## C6O3N6 in P21
TASK results
computed excess of the least direct gap over the band gap in TASK: 0.14 eV

## Rb2MnF8 in Pnma
TASK results
computed excess of the least direct gap over the band gap in TASK: 0.00 eV

## ordered CuGa0.5Al0.5S2 in I-4
TASK results
computed excess of the least direct gap over the band gap in TASK: 0.00 eV

## Ba3Ca2Si2N6 in C2/c
TASK results
computed excess of the least direct gap over the band gap in TASK: 0.13 eV